{"formula": "the gas-phase reaction TaCl4(OH) → TaCl4 + OH", "xc": "r2SCAN-D4//PBE0-D3(BJ)", "remark": "not checked against measurements", "bond dissociation enthalpy (BDE) at 298 K [kJ/mol]": 423.4}
{"formula": "gas-phase reaction RhCp(CO)(PH3) → RhCp(CO) + PH3", "xc": "CCSD(T)//PBE0-D3(BJ)", "remark": "not checked against measurements; a ground state's spin is unsure", "bond dissociation enthalpy (BDE) at 298 K [kJ/mol]": 204.3}
{"formula": "gas-phase reaction BCpMe2 → BCpMe + Me", "xc": "ωB97M(2)//PBE0-D3(BJ)", "remark": "not checked against measurements", "bond dissociation enthalpy (BDE) at 298 K [kJ/mol]": 406.0}
{"formula": "the gas-phase reaction Zr(CF3)(NMe2)3 → Zr(CF3)(NMe2)2 + NMe2", "xc": "r2SCAN-D4//PBE0-D3(BJ)", "remark": "not checked against measurements; a species has a lower, rearranged form", "bond dissociation enthalpy (BDE) at 298 K [kJ/mol]": 354.9}
{"formula": "gas-phase reaction HfCl4(NCMe) → HfCl4 + MeCN", "case": "NCMe: acetonitrile", "xc": "r2SCAN-D4//PBE0-D3(BJ)", "remark": "not checked against measurements", "bond dissociation enthalpy (BDE) at 298 K [kJ/mol]": 66.7}
{"formula": "gas-phase reaction IrCp(CO)(PMe3) → IrCp(CO) + PMe3", "xc": "ωB97M(2)//PBE0-D3(BJ)", "remark": "not checked against measurements; a ground state's spin is unsure", "bond dissociation enthalpy (BDE) at 298 K [kJ/mol]": 323.1}
{"formula": "gas-phase reaction IrCp(C2H4)(CO) → IrCp(CO) + C2H4", "xc": "CCSD(T)//PBE0-D3(BJ)", "remark": "not checked against measurements; a ground state's spin is unsure", "bond dissociation enthalpy (BDE) at 298 K [kJ/mol]": 259.1}
{"formula": "the gas-phase reaction Si(tBu)F3 → SiF3 + tBu", "xc": "PBE0-D3(BJ)", "bond dissociation enthalpy (BDE) at 298 K [kJ/mol]": 360.2, "reaction entropy at 298 K and 1 bar [J/(mol K)]": 203}
{"formula": "gas-phase reaction AlCl2(acac) → AlCl(acac) + Cl", "case": "acac: acetylacetonato", "xc": "ωB97M(2)//PBE0-D3(BJ)", "remark": "not checked against measurements", "bond dissociation enthalpy (BDE) at 298 K [kJ/mol]": 524.6}
{"formula": "gas-phase reaction Ni(CO)3(CNMe) → Ni(CO)3 + CNMe", "case": "CNMe: methyl isocyanide", "xc": "ωB97M(2)//PBE0-D3(BJ)", "remark": "this method missed its lab check", "bond dissociation enthalpy (BDE) at 298 K [kJ/mol]": 174.5}
{"formula": "gas-phase reaction ReBr → Re + Br", "xc": "ωB97M(2)//PBE0-D3(BJ)", "remark": "a ground state's spin is unsure", "bond dissociation enthalpy (BDE) at 298 K [kJ/mol]": 248.1}
{"formula": "the gas-phase reaction AgCl → Ag + Cl", "xc": "r2SCAN-D4//PBE0-D3(BJ)", "bond dissociation enthalpy (BDE) at 298 K [kJ/mol]": 313.1}
{"formula": "gas-phase reaction AlMeCl2(PMe3) → AlMeCl2 + PMe3", "xc": "ωB97M(2)//PBE0-D3(BJ)", "remark": "this method missed its lab check", "bond dissociation enthalpy (BDE) at 298 K [kJ/mol]": 122.3}
{"formula": "gas-phase reaction B(SiMe3)3 → B(SiMe3)2 + SiMe3", "xc": "ωB97M(2)//PBE0-D3(BJ)", "remark": "not checked against measurements", "bond dissociation enthalpy (BDE) at 298 K [kJ/mol]": 351.1}
{"formula": "gas-phase reaction Ba(hfac)2 → Ba(hfac) + hfac", "case": "hfac: hexafluoroacetylacetonato", "xc": "r2SCAN-D4//PBE0-D3(BJ)", "remark": "not checked against measurements", "bond dissociation enthalpy (BDE) at 298 K [kJ/mol]": 452.3}
{"formula": "the gas-phase reaction MgCpEt → MgCp + Et", "xc": "PBE0-D3(BJ)", "remark": "not checked against measurements", "bond dissociation enthalpy (BDE) at 298 K [kJ/mol]": 224.6, "reaction entropy at 298 K and 1 bar [J/(mol K)]": 158}